formula	space group	case	theory	remark	result	experiment
CuGe2La2Pd	P-6m2	point defect V_{Ge}⁰ (next to 3 Pd), 24-atom cell	optB88-vdW	doubtful: the cell's symmetry or starting geometry may have kept it from a lower structure	average DOS within approximately ±0.4 eV of the Fermi level 0.558 states/eV per atom	-
Pb6Se5Te	P-3m1	(10-10) surface plane, 7.5 Å film	PET-OMAD-S (machine-learned potential)	-	E_surf 0.4 J m⁻²	-
AgGa2LiS4	I-4	-	PBEsol	-	elastic constant C33 73.25 GPa; elastic constant C44 31.23 GPa; highest zone-center phonon frequency of the computed cell 368.6 1/cm; Voigt-Reuss-Hill Poisson ratio ν_VRH 0.328; longitudinal wave velocity of the polycrystalline aggregate 4.730 km/s; transverse elastic wave velocity in the polycrystal 2.392 km/s	-
Co4Cr5Ge4Mn3	P-43m	-	PBEsol	doubtful	average DOS within approximately ±0.4 eV of the Fermi level 0.577 states/eV per atom; spin polarization P close to the Fermi level 59.26 %; largest local magnetic moment (spin contribution) 2.691 μB; mixing enthalpy with respect to F-43m Cr2CoGe and F-43m Mn2CoGe -38.53 meV atom⁻¹	-
Co5Mn2Ni	I4/mmm	-	PBEsol	doubtful: it relaxed to a cell whose proportions differ from the given one's by over 8%	average DOS within approximately ±0.4 eV of the Fermi level 1.498 states/eV per atom; spin polarization P close to the Fermi level 38.87 %; largest local magnetic moment (spin contribution) 2.125 μB	-
Ni2SnTi	Fm-3m	-	WC	-	calculated band gap 0.0 eV	band gap 0 eV (Heusler, a metal, no gap)
Rh3ScY2	-	(010) slab, about 14 Å thick ({110} on the underlying cubic axes), with Ir for the outermost Rh	HISS+SOC	-	calculated band gap 0.0 eV	-
Ba2HPPd	P2_1/m	-	N12-SX	-	calculated band gap 0.9 eV	-
HSe2Y	-	two-dimensional structure	r2SCAN	-	IP 6.3 eV	-
AlLiO6Si2	C222	-	PBEsol	-	mean electronic dielectric constant ε_∞ 2.399; orientationally averaged refractive index in the long-wavelength limit 1.549	AlLiO6Si2 (spodumene, C2/c): refractive index 1.665 (at 589 nm, mean of highest and lowest indices)
C2Ge3	Imm2	(110) surface plane, 8.1 Å film	HSE06	-	calculated minimum direct band gap 0.693 eV	-
Au2Sn	I4/mmm	-	TASK	-	calculated band gap 0.0 eV	-
TiCoGe	Cmc21	-	r²SCAN+rVV10	-	volume per atom 14 A^3/atom	-
CaBi	P4/mmm	(110) surface, 7.9 Å film	HSE06	-	calculated band gap 0.0 eV	-
S5TeZr3	P31m	-	MGGAC	-	calculated minimum direct band gap 1.579 eV	-
Au2Nb3Zr3	R32	-	r2SCAN	-	mass per unit volume 10.23 g/cc; mean nearest-neighbour (NN) spacing 2.751 Å; a 7.532 Å; length of lattice vector c 9.379 Å; mean bond length at the Nb site for 14-fold coordination 3.107 Å; mean bond length at the Zr site for 14-fold coordination 3.120 Å	-
As2Ga5NPSb	Cm	-	PBEsol	-	average DOS within approximately ±0.4 eV of the Fermi level 0.081 states/eV per atom; mixing enthalpy with respect to Cm Ga5N2As2Sb and Cm Ga5P2As2Sb 0.936 meV atom⁻¹	-
CuInSe3Sr	P2_1/m	(001) surface plane, 17.0 Å film	HSE06	-	calculated band gap 1.0 eV	-
O3SnZn	R32	point defect Ge_{Sn}, 12.5% Ge	DD-r²SCANH	-	calculated largest eigenvalue gap in the neighborhood of the Fermi level 4.145 eV; calculated highest occupied to lowest unoccupied eigenvalue gap 4.145 eV	O3SnZn (phase not stated): band gap 3.5 eV (1e+20 carriers per cm³)
GaRhV2	I4/mmm	point defect In_{Ga}, 1 in 8	PET-OMAD-S (machine-learned potential)	-	substitutional energy 1.3 eV	-
HgC4N2H4Br2	C2/m	neutral N vacancy, 26-atom cell	LDA	-	net spin magnetization integrated over the cell 0.996 μB; largest local magnetic moment (spin contribution) 0.204 μB	-
CuGe2Mg2Ni	-	(010) slab, about 12 Å thick ({001} on the underlying tetragonal axes), with In for the outermost Mg	HSE06	-	calculated band gap 0.0 eV	-
AlB2-type B2Ti	P6/mmm	point defect Sn_{Ti}, 1 in 8	r²SCAN-L	-	average DOS within approximately ±0.4 eV of the Fermi level 0.189 states/eV per atom	-
BaGa2Ge2	P-3m1	point defect Cu_{Ge}, 25% Cu	BEEF-vdW	-	average DOS within approximately ±0.4 eV of the Fermi level 0.412 states/eV per atom	-
Ag12Au3Cu	P4/mmm	point defect Pd_{Ag} (site 1 of 5), 1 in 24	r2SCAN	-	average of the 12 shortest interatomic distances from the doping site 2.815 Å; change in cell volume per atom -0.491 %	-
C8CoRu3Sc4	I-42m	-	r²SCAN+rVV10	-	volume per atom 11 A^3/atom	-
CoInS3Ti	P2_1/m	-	HSE06	doubtful: the cell isn't fully relaxed	average DOS within approximately ±0.4 eV of the Fermi level 0.031 states/eV per atom; spin polarization P close to the Fermi level -81.77 %; largest local magnetic moment (spin contribution) 2.048 μB	-
CoPt4V5	P4/mmm	-	PBEsol	-	average DOS within approximately ±0.2 eV of the Fermi level 0.852 states/eV per atom; Hill shear modulus 142.5 GPa; modulus of elasticity (Hill average) 362.8 GPa; elastic constant C11 552.0 GPa; elastic constant C12 91.90 GPa; elastic constant C13 166.0 GPa	-
Mg2Au9Ag	P4/mmm	neutral Ag interstitial, 48-atom cell, from the pure elements	OFR2	doubtful: it includes the strain energy of another functional's geometry	formation energy E_f 2.7 eV	-
AuBaMg2Si	I4mm	(100) surface plane, 6.8 Å film	rMS-RPBEl	doubtful	average DOS within approximately ±0.2 eV of the Fermi level 0.561 states/eV per atom	-
Al3N2Y9	P-3m1	point defect V_{Y}⁰ (13-fold site), 28-atom cell	vdW-DF3-opt1	-	average DOS within approximately ±0.4 eV of the Fermi level 0.681 states/eV per atom	-
O4TaTi	P2/c	(010) surface plane, 5.6 Å film	r²SCAN+D3(BJ)-ATM	-	EA 3.9 eV	-